Simulation summary

crystal & symmetry & theory & result \\
\hline
Sr2Cu3 & Cmcm & DFT (r2SCAN) & hyperbolic window width 0.00 eV; mean ε2 over 800–2500 nm (interband only, no Drude term) 27 \\
Li$_{4}$Cr$_{3}$Sn$_{5}$O$_{16}$ & Cm & r2SCAN+U & electronic density of states at the Fermi level N(E$_{F}$) 0.022 per eV per atom \\